CoRh4(11-20) (space group #166) (7.9 Å thick film) was studied in LDA, where its magnetic moment equals 0.41 μB/atom.
The (110) surface of CoPtCuAl5 (space group P4mm) (8.0 Å film) was studied in r2SCAN, where its magnetic moment equals 0.10 μB/atom.
AgAl4Co2 (space group #166) was studied in optB86b-vdW, where its magnetic moment equals 0.16 μB/atom.
Within PBEsol+D3(BJ), the (110) surface of LaUAs2 (space group P4/mmm) (8.8 Å film) is found to have a magnetic moment of 0.64 μB/atom.
MnSbTi(010) (space group #62) (3.8 Å thick film) was studied in r2SCAN (remark: doubtful), where its magnetic moment equals 0.67 μB/atom.
Within LDA, Pt2PuSi2(100) (space group #129) (8.4 Å thick film) (remark: not the ground state) is found to have a magnetic moment of 1.05 μB/atom.
F6RhSr(11-20) (space group #166) (3.6 Å thick film) was studied in r2SCAN, where its magnetic moment equals 0.12 μB/atom.
Within PBEsol, O6Ti2W(10-10) (space group #162) (17.2 Å thick film) is found to have a magnetic moment of 0.05 μB/atom.
Al3Co2Cu(110) (space group #123) (4.0 Å thick film) was studied in SOGGA, where its magnetic moment equals 0.23 μB/atom.
AlCoCuIr(110) (space group #216) (4.1 Å thick film) was studied in vdW-DF, where its magnetic moment equals 0.45 μB/atom.
AlMnRh2(110) (space group #225) (4.2 Å thick film) was studied in PBEsol, where its magnetic moment equals 1.05 μB/atom.
Within LDA, ordered MnAs0.5Sb0.5(11-20) (space group #187) (7.5 Å thick film) is found to have a magnetic moment of 1.61 μB/atom.